formula  space group  case  functional  result  experiment
GaP, doped with 10^18.5 cm⁻³ Zn, grown at 700 °C with anion share 0.2 and 10^−2 bar of hydrogen, annealed at 500 °C  -  -  VASP (PBEsol)  log10 of the holes per cm³ 18.40; acceptor level 0.0404 eV; supersaturation -0.420 eV  -
Au on Pd(100) at −2% strain, at 330 K and 0.1 ML/s  -  -  DFT-PBE  terrace barrier 0.553 eV; descent barrier 0.483 eV  -
SnSiS<sub>3</sub>  Pnma  -  r2SCAN+rVV10  magnetic moment 0.0 μB/atom  -
LaIn  I4/mmm  -  DFT-r2SCAN  density 6.91 g/cm³; energy above competing phases -38 meV/atom; cohesive energy 3.83 eV/atom; states at Fermi level 0.67 per eV per atom  -
PrPt<sub>2</sub>H<sub>2</sub>(11-20) surface  P6/mmm  -  DFT-r2SCAN  surface energy 1.1 J/m2  -
LiTiO<sub>2</sub>(0 0 1) surface  I4<sub>1</sub>/amd  -  DFT-PBE  surface energy 0.8 J/m2  -
YReB2  Pnma  -  r2SCAN+rVV10  formation energy -0.6 eV/atom  -
BaGe<sub>2</sub>H(10-11) surface  P3m1  -  r2SCAN+rVV10  surface energy 0.5 J/m2  -
LiAlO<sub>2</sub> (lithium aluminum oxide)  C2/c  -  DFT-r2SCAN  density 3.51 g/cm³; energy above competing phases 15 meV/atom; cohesive energy 5.67 eV/atom  LiAlO2 (phase not stated): density 2.554 g/cm³
Cu<sub>2</sub>ZnSiS<sub>4</sub> (copper zinc silicon sulfide)  Pnma  P atom occupying a S lattice site (PS)  r2SCAN+rVV10, against HSE06's band edges  defect's acceptor level, above the valence-band top 0.17 eV; defect's deepest level, from the nearer band edge 0.17 eV  -
Ta<sub>2</sub>N<sub>2</sub>Se  P-3m1  -  r2SCAN+rVV10  density 11.29 g/cm³; cohesive energy 6.82 eV/atom; states at Fermi level 0.33 per eV per atom  -
Na<sub>2</sub>ScBr<sub>4</sub>F  P4/mmm  -  r2SCAN+rVV10  formation energy -2.2 eV/atom  -